First-principles data

compound & space group & method & remark & formation energy per atom [eV atom⁻¹] \\
\hline
AgIn$_{2}$BiI$_{6}$ & #146 & PBEsol & - & -0.5 \\
Ir$_{4}$Bi$_{4}$Se$_{3}$S & #146 & optB88-vdW & doubtful: it includes the strain energy of another functional's geometry & -0.2 \\
YIrP & P-62m & PET-OMat-S (machine-learned potential) & - & -1.1 \\
Ni2HfGe2 & I4/mmm & SOGGA & doubtful: it includes the strain energy of another functional's geometry & -0.6 \\
TiZrIn & #107 & r2SCAN & - & -0.2 \\
YSc$_{3}$In$_{2}$N$_{6}$ & #156 & PET-OMat-S (machine-learned potential) & - & -1.2 \\
ScHfN & P-6m2 & HSE06 & - & -1.3 \\
Ag$_{2}$Pt$_{5}$ & #139 & PET-MAD-S 1.6 (machine-learned potential) & - & 0.0 \\
TiSnS$_{2}$Se$_{2}$ & #44 & PET-OMAD-S (machine-learned potential) & - & -0.8 \\
Cd$_{6}$S$_{3}$SeTe$_{2}$ & #12 & r2SCAN & - & -0.6 \\
Mo$_{6}$AlSi & #200 & TM & - & -0.3 \\
zirconium monogermanide & #225 & LDA & - & -0.8 \\
RbNaPH & P3m1 & LDA & - & -0.4 \\
PtCu$_{4}$ & #87 & HSE06 & - & -0.1 \\
CuPdNi$_{2}$Ge$_{2}$ & #99 & HSE06 & - & -0.3 \\
Ir2Si & Fm-3m & PBEsol & - & -0.5 \\
NiZnSi & #47 & HSE06 & - & -0.2 \\
Ca2Pt3Au3Al4 & Cmmm & optB86b-vdW & - & -0.8 \\
Ta2WCN2 & Amm2 & LDA & doubtful: it includes the strain energy of another functional's geometry & -1.1 \\
Ba$_{2}$TiSnS$_{6}$ & #225 & mBEEF & - & -1.4 \\
CaCu$_{2}$SiSe$_{4}$ & #121 & LDA & - & -0.7 \\
MgGa$_{2}$SeS$_{2}$Te & #1 & LDA & doubtful: it includes the strain energy of another functional's geometry & -0.8 \\
WPtRu & #129 & HSE06 & doubtful: it includes the strain energy of another functional's geometry & -0.1 \\
Sn$_{2}$Sc$_{2}$S$_{5}$ & #164 & r2SCAN+rVV10 & - & -1.4 \\
ZnInGaTeS$_{3}$ & #1 & r2SCAN+D3(BJ) & - & -0.8 \\
Au$_{4}$Ca$_{4}$Bi$_{3}$Sb & #215 & r2SCAN & - & -0.8 \\
Ti8LiPtCu2 & C2/m & optB86b-vdW & doubtful: it includes the strain energy of another functional's geometry & -0.2 \\
Na$_{2}$Li$_{2}$SrP$_{2}$ & #166 & vdW-DF-cx & doubtful: it includes the strain energy of another functional's geometry & -0.7 \\
CdZn$_{5}$S$_{4}$Te$_{2}$ & #156 & r2SCAN+SOC & doubtful: it includes the strain energy of another functional's geometry & -0.7 \\
Ga$_{3}$Al$_{3}$TeSe$_{2}$S$_{3}$ & #157 & r2SCAN+D3(BJ) & - & -0.8 \\
Ca2Mg2AsS2Cl & Imm2 & OFR2 & doubtful: it includes the strain energy of another functional's geometry & -1.6 \\
Ti2Pt2TlSb & I-42d & PBEsol & - & -0.6 \\